First-principles data

At the r²SCAN level, Ti_Si at the Si core of the basal-plane 90° Shockley partial dislocation in SiC (P6_3mc) (4H polytype, Burgers vector 1/3⟨1-100⟩, line along ⟨11-20⟩, glide plane (0001), core structure: glide set, with the single-period reconstruction, one defect per 12.3 Å of line) shows a distance from Ti to its nearest atom (at the core, charge 0) of 2.02 Å, a Löwdin charge of Ti (at the core, charge 0) of 1.20 e, a distance of its best site from the core's centre (charge 0) of 2.4 Å and an excess Voronoi volume of its best site in the clean core (charge 0) of 6.2 %.